SrAuSi [P-6m2] by r2SCAN meta-GGA => crystallographic density D_x 7.06 g cm⁻³, cohesive energy E_c 4.00 eV/atom, DOS at the Fermi level 0.501 per eV per atom
body-centered tetragonal ZnO by r2SCAN meta-GGA => crystallographic density D_x 5.47 g cm⁻³, formation energy with respect to competing phases 33 meV/atom, cohesive energy E_c 3.76 eV/atom [experimental value: ZnO (wurtzite, P63mc): cohesive energy = 3.76 eV per atom; ZnO (zincite, P63mc): density = 5.66 g/cm³ (293 K)]
Zr₂AuH₂ [I4/mmm] by r2SCAN meta-GGA => crystallographic density D_x 9.40 g cm⁻³, formation energy with respect to competing phases 47 meV/atom, DOS at the Fermi level 0.58 per eV per atom
Zr₂NbGa₂ [P4/mbm] by r2SCAN meta-GGA => crystallographic density D_x 7.28 g cm⁻³, formation energy with respect to competing phases 50 meV/atom, cohesive energy E_c 5.25 eV/atom, DOS at the Fermi level 0.73 per eV per atom
LuMgNiIn₄ [P4/mmm] by r2SCAN meta-GGA => crystallographic density D_x 7.97 g cm⁻³, formation energy with respect to competing phases -4 meV/atom, cohesive energy E_c 3.24 eV/atom, DOS at the Fermi level 0.35 per eV per atom
CsZnPS₄ [I4̄] by r²SCAN+rVV10 => crystallographic density D_x 3.17 g cm⁻³, cohesive energy E_c 3.49 eV/atom
KAlSn [P6̄m2] by r2SCAN meta-GGA => crystallographic density D_x 3.00 g cm⁻³, formation energy with respect to competing phases 61 meV/atom, cohesive energy E_c 2.76 eV/atom
Cs2TiI6 [Fm-3m] by r²SCAN+rVV10 => crystallographic density D_x 4.79 g cm⁻³, formation energy with respect to competing phases -60 meV/atom, cohesive energy E_c 3.02 eV/atom
Hg₄TaCl₆ [Cmcm] by r²SCAN+rVV10 => crystallographic density D_x 6.86 g cm⁻³, formation energy with respect to competing phases -13 meV/atom, cohesive energy E_c 2.79 eV/atom, DOS at the Fermi level 0.06 per eV per atom
LiTi₄Si₄ [C2/m] by r2SCAN meta-GGA => crystallographic density D_x 3.90 g cm⁻³, cohesive energy E_c 4.99 eV/atom, DOS at the Fermi level 0.493 per eV per atom
HgGa2Te2Br4 [P2/m] by r²SCAN+rVV10 => crystallographic density D_x 5.09 g cm⁻³, formation energy with respect to competing phases 45 meV/atom, cohesive energy E_c 2.60 eV/atom
RbAsF₆ [R3̄] by r2SCAN meta-GGA => crystallographic density D_x 3.79 g cm⁻³, formation energy with respect to competing phases -256 meV/atom, cohesive energy E_c 3.77 eV/atom
ZrBe₂ [P6/mmm] by r2SCAN meta-GGA => crystallographic density D_x 4.43 g cm⁻³, cohesive energy E_c 4.62 eV/atom, DOS at the Fermi level 0.559 per eV per atom [experimental value: density = 4.429 g/cm³ (X-ray density)]
Suzuki-type Li6MgCl8 [Fm-3m] by r2SCAN meta-GGA => crystallographic density D_x 2.14 g cm⁻³, formation energy with respect to competing phases -1 meV/atom, cohesive energy E_c 3.53 eV/atom
ordered Sc₀.₅Al₀.₅N [P3m1] by r2SCAN meta-GGA => crystallographic density D_x 3.66 g cm⁻³
ordered Ta₀.₅Nb₀.₅SeS₂ [P2₁/m] by r²SCAN+rVV10 => crystallographic density D_x 5.91 g cm⁻³, formation energy with respect to competing phases 41 meV/atom, cohesive energy E_c 4.98 eV/atom, DOS at the Fermi level 0.35 per eV per atom
Sc₂O₂(OH)F [Pm] by r2SCAN meta-GGA => crystallographic density D_x 3.47 g cm⁻³, formation energy with respect to competing phases 47 meV/atom, cohesive energy E_c 6.14 eV/atom
LiPtH [P6̄m2] by r2SCAN meta-GGA => crystallographic density D_x 11.78 g cm⁻³, cohesive energy E_c 3.56 eV/atom, DOS at the Fermi level 0.217 per eV per atom
PtGaAl [F4̄3m] by r2SCAN meta-GGA => crystallographic density D_x 9.37 g cm⁻³, formation energy with respect to competing phases 8 meV/atom, cohesive energy E_c 4.84 eV/atom, DOS at the Fermi level 0.36 per eV per atom
rocksalt SnS by r2SCAN meta-GGA => crystallographic density D_x 5.10 g cm⁻³, formation energy with respect to competing phases 96 meV/atom, cohesive energy E_c 3.50 eV/atom, DOS at the Fermi level 0.01 per eV per atom [experimental value: SnS (Pnma): cohesive energy = 682 kJ/mol (heats of formation); SnS (orthorhombic, Pnma): density = 5.22 g/cm³ (298 K)]
Y3Sn2Ge3 [Cmcm] by r²SCAN+rVV10 => crystallographic density D_x 6.43 g cm⁻³, formation energy with respect to competing phases 4 meV/atom, cohesive energy E_c 4.81 eV/atom, DOS at the Fermi level 0.44 per eV per atom
Pd₇Te₄ [P4̄3m] by r2SCAN meta-GGA => crystallographic density D_x 8.85 g cm⁻³, formation energy with respect to competing phases 135 meV/atom, cohesive energy E_c 3.67 eV/atom, DOS at the Fermi level 0.70 per eV per atom
NaPd₂ [Fd3̄m] by r2SCAN meta-GGA => crystallographic density D_x 7.37 g cm⁻³, cohesive energy E_c 3.27 eV/atom, DOS at the Fermi level 0.50 per eV per atom
B3 AgCl by r²SCAN+rVV10 => crystallographic density D_x 4.55 g cm⁻³, formation energy with respect to competing phases 93 meV/atom, cohesive energy E_c 2.82 eV/atom [experimental value: AgCl (Fm-3m): cohesive energy = 533.3 kJ/mol (enthalpy of atomisation at 298 K); AgCl (NaCl type, Fm-3m): density = 5.57 g/cm³]